Calculated properties

With DFT (PBEsol), we obtain for Ti₂Ru₃Sn in P3̄m1 a bulk modulus B of 230 GPa.

Calculations on RbNaZn2As2 in P-3m1 with PET-OMat-S (machine-learned potential) yield an average volume per atom of 26.1 Å^3/atom.